Computed values

SiO2 layer on Si0.75Ge0.25(001) strained to match silicon in-plane, Si dangling bond (backed by two Si and one Ge, a model of the Pb1 centre) with B in place of the Si near the interface, within Si0.75Ge0.25, 1.0 Å from interface no. 1
functional: HSE06
remark: one site in one model; this method missed its lab check
Fermi contact coupling of 11B at the atom carrying the most spin, charge state -1: 59.6 MHz